H2O adsorbed on a full inhibitor layer of octylphosphonic acid (bound by OctPO3H2 + OH* → PC8H17O3* + H* + H2O; 5.0 per nm²) on amorphous HfO₂ with 6.7×10¹⁴ OH/cm² (A = 1.19 nm² per cell) was studied in optB88-vdW//r2SCAN+rVV10 (remark: r2SCAN+rVV10 missed its lab check on layers' densities and losses; one patch of a glass that a learned potential made), where its adsorption energy for molecular (undissociated) adsorption, negative if favourable equals -0.27 eV.